First-principles data

We ran DFT (PBEsol) on an ordered YGa₀.₅In₀.₅N₂(11-20) slab in R-3m (film 8.4 angstroms in thickness) and found that its E_surf is 1.9 J m⁻². When a Ca₂SbCl(11-20) slab in P3m1 (film 4.6 angstroms in thickness) is calculated with PET-MAD-S 1.6 (machine-learned potential), the E_surf is 0.4 J m⁻².